1. tetragonal BaTiO₃(110) with a cubic CdTe(110) overlayer: r²SCAN+rVV10 with HSE06 band edges band offset VBM(CdTe) − VBM(BaTiO₃) 1.89 eV, band offset CBM(CdTe) − CBM(BaTiO₃) -0.101 eV
2. cubic BaTe(100) with a cubic BeS(110) overlayer: r²SCAN+rVV10 with HSE06 band edges band offset VBM(BeS) − VBM(BaTe) -1.47 eV, band offset CBM(BeS) − CBM(BaTe) 0.564 eV
3. Fm-3m GeTe(100) on I4/mmm K2UO4(001): r²SCAN+rVV10 with HSE06 band edges band offset VBM(GeTe) − VBM(K₂UO₄) 1.12 eV, band offset CBM(GeTe) − CBM(K₂UO₄) -1.88 eV
4. cubic Ge(111) with a cubic Na₂Se(111) overlayer: r²SCAN+rVV10 with HSE06 band edges band offset VBM(Na₂Se) − VBM(Ge) -2.04 eV, band offset CBM(Na₂Se) − CBM(Ge) 0.237 eV
5. cubic Si(100) with a tetragonal AlInP₂(112) [zincblende (110)] overlayer, coincidence cell 4: r²SCAN+rVV10 with HSE06 band edges band offset VBM(AlInP₂) − VBM(Si) -0.485 eV, band offset CBM(AlInP₂) − CBM(Si) 0.586 eV
6. hexagonal MoTe₂(0001) with an orthorhombic CaCl₂(010) overlayer, coincidence cell 2: r²SCAN+rVV10 with HSE06 band edges band offset VBM(CaCl₂) − VBM(MoTe₂) -3.26 eV, band offset CBM(CaCl₂) − CBM(MoTe₂) 2.57 eV
7. cubic InP(110) with a rhombohedral CuAlO₂(01-12) overlayer: r²SCAN+rVV10 with HSE06 band edges band offset VBM(CuAlO₂) − VBM(InP) -0.884 eV, band offset CBM(CuAlO₂) − CBM(InP) 1.23 eV
8. cubic GeTe(100) with a cubic GaP(110) overlayer: r²SCAN+rVV10 with HSE06 band edges band offset VBM(GaP) − VBM(GeTe) -1.16 eV, band offset CBM(GaP) − CBM(GeTe) 0.773 eV
9. cubic PbTe(110) with a cubic ZnAl₂O₄(110) overlayer: r²SCAN+rVV10 with HSE06 band edges band offset VBM(ZnAl₂O₄) − VBM(PbTe) -2.66 eV, band offset CBM(ZnAl₂O₄) − CBM(PbTe) 3.00 eV
10. orthorhombic MoO₃(100) with a hexagonal LaSeF(10-10) overlayer: r²SCAN+rVV10 with HSE06 band edges band offset VBM(LaSeF) − VBM(MoO₃) 2.87 eV, band offset CBM(LaSeF) − CBM(MoO₃) 2.11 eV
11. cubic BaS(100) with a tetragonal ZrO₂(001) overlayer: r²SCAN+rVV10 with HSE06 band edges band offset VBM(ZrO₂) − VBM(BaS) -2.22 eV, band offset CBM(ZrO₂) − CBM(BaS) 0.409 eV
12. I4/mmm K2HgO2(001) on Fd-3m Ge(100): r²SCAN+rVV10 with HSE06 band edges band offset VBM(K₂HgO₂) − VBM(Ge) -1.99 eV, band offset CBM(K₂HgO₂) − CBM(Ge) 0.621 eV
13. hexagonal WSe₂(0001) with a β-K₂SO₄(100) overlayer: r²SCAN+rVV10 with HSE06 band edges band offset VBM(K₂SO₄) − VBM(WSe₂) -1.32 eV, band offset CBM(K₂SO₄) − CBM(WSe₂) 4.84 eV
14. hexagonal CaP(10-10) with a L-Mg₂NF(101) overlayer: r²SCAN+rVV10 with HSE06 band edges band offset VBM(Mg₂NF) − VBM(CaP) -1.48 eV, band offset CBM(Mg₂NF) − CBM(CaP) 1.16 eV
15. P-62m SrAs(10-10) on Ia-3 Mg3P2(110): r²SCAN+rVV10 with HSE06 band edges band offset VBM(SrAs) − VBM(Mg₃P₂) 1.04 eV, band offset CBM(SrAs) − CBM(Mg₃P₂) -0.621 eV
16. monoclinic TiS₃(001) with an orthorhombic GeSe(100) overlayer: r²SCAN+rVV10 with HSE06 band edges band offset VBM(GeSe) − VBM(TiS₃) 0.611 eV, band offset CBM(GeSe) − CBM(TiS₃) 0.857 eV
17. P63/mmc Sc2O2S(0001) on Fd-3m Ge(111): r²SCAN+rVV10 with HSE06 band edges band offset VBM(Sc₂O₂S) − VBM(Ge) -2.17 eV, band offset CBM(Sc₂O₂S) − CBM(Ge) 0.398 eV
18. monoclinic ZrS₃(001) with a monoclinic Te₂O₅(001) overlayer: r²SCAN+rVV10 with HSE06 band edges band offset VBM(Te₂O₅) − VBM(ZrS₃) -1.79 eV, band offset CBM(Te₂O₅) − CBM(ZrS₃) -0.418 eV
19. I4/mmm K2MgH4(001) on P63mc CdS(10-10): r²SCAN+rVV10 with HSE06 band edges band offset VBM(K₂MgH₄) − VBM(CdS) -0.674 eV, band offset CBM(K₂MgH₄) − CBM(CdS) 1.74 eV
20. orthorhombic FeP₂(010) with a wolframite NiWO₄(120) overlayer: r²SCAN+rVV10 with HSE06 band edges band offset VBM(NiWO₄) − VBM(FeP₂) -1.79 eV, band offset CBM(NiWO₄) − CBM(FeP₂) 0.486 eV
21. orthorhombic K₂S₃(110) with an orthorhombic RuGa₂(111) overlayer: r²SCAN+rVV10 with HSE06 band edges band offset VBM(RuGa₂) − VBM(K₂S₃) 1.25 eV, band offset CBM(RuGa₂) − CBM(K₂S₃) -0.529 eV
22. Fm-3m Na2S(111) on P63/mmc SrIn2P2(0001), fit 3: r²SCAN+rVV10 with HSE06 band edges band offset VBM(Na₂S) − VBM(SrIn₂P₂) -2.78 eV, band offset CBM(Na₂S) − CBM(SrIn₂P₂) -0.194 eV
23. F-43m BN(100) on R-3m NaErS2(10-14): r²SCAN+rVV10 with HSE06 band edges (remark: 4f levels left out) band offset VBM(BN) − VBM(NaErS₂) 0.507 eV, band offset CBM(BN) − CBM(NaErS₂) 3.16 eV
24. R-3m CuGaO2(11-20) on P63/mmc MoSe2(0001): r²SCAN+rVV10 with HSE06 band edges band offset VBM(CuGaO₂) − VBM(MoSe₂) 0.0322 eV, band offset CBM(CuGaO₂) − CBM(MoSe₂) 1.07 eV